DFT results

1. RbMnO$_{2}$ (P$\bar{1}$), neutral V$_{Rb}$ (7-fold site), 24-atom supercell: PBEsol (remark: not the ground state) net spin moment of the cell 23 μB, largest spin moment on one atom 3.205 μB
2. CaMgGe (P4/nmm), As$_{Ge}$, 1 in every 8 substituted: r²SCAN+D3(BJ) (remark: doubtful: the moment doesn't fit the electron count, so bands are partly filled on this k-mesh) net spin moment of the cell 0.853 μB, largest spin moment on one atom 0.050 μB
3. Ba$_{2}$H$_{3}$Br (P$\bar{3}$m1), Se$_{Br}$, 1 in every 9 substituted: PBEsol (remark: doubtful: the k-mesh, or the interpolation on it, may be too coarse) net spin moment of the cell 0.477 μB, largest spin moment on one atom 0.046 μB
4. In$_{7}$Te$_{10}$ (R32), Al$_{Te}$ (site 3 of 5), 1 in every 20 substituted: r²SCAN+rVV10 net spin moment of the cell 1 μB, largest spin moment on one atom 0.303 μB
5. MnZnF$_{4}$ (Pnc2), neutral Mn$_{i}$, 24-atom supercell: LDA (remark: not the ground state) net spin moment of the cell 25 μB, largest spin moment on one atom 4.887 μB
6. NaCa$_{2}$AgBr$_{6}$ (R3), In$_{Ca}$ (site 1 of 2), 1 in every 6 substituted: vdW-DF-C09 net spin moment of the cell 0.999 μB, largest spin moment on one atom 0.392 μB
7. Mn$_{2}$SnS$_{6}$ (C2/m), neutral V$_{S}$ (next to 1 Mn and 2 Sn), 27-atom supercell: BEEF-vdW (remark: doubtful: the moment doesn't fit the electron count, so bands are partly filled on this k-mesh) net spin moment of the cell 17.75 μB, largest spin moment on one atom 3.439 μB
8. AgH2SO5 (P-1), neutral Ag vacancy (site 2 of 2), 36-atom cell: SCAN+rVV10 net spin moment of the cell 1 μB, largest spin moment on one atom 0.479 μB
9. InGaAl2N4 (P-42c), Mg substituting for In, 1 in 4: PBEsol (remark: doubtful: the moment doesn't fit the electron count, so bands are partly filled on this k-mesh) net spin moment of the cell 0.731 μB, largest spin moment on one atom 0.119 μB
10. Ti$_{3}$IrCo$_{2}$ (P4/mmm), neutral C$_{i}$, 24-atom supercell: PBEsol (remark: doubtful) net spin moment of the cell 3.997 μB
11. MnSnSe4, neutral Se vacancy (next to 1 Mn and 2 Sn) in a sheet, 36-atom cell: PBEsol (remark: doubtful) net spin moment of the cell 16.34 μB
12. ScNbO$_{4}$ (Pnc2), Hf$_{Nb}$, 1 in every 4 substituted: r²SCAN net spin moment of the cell 1 μB, largest spin moment on one atom 0.251 μB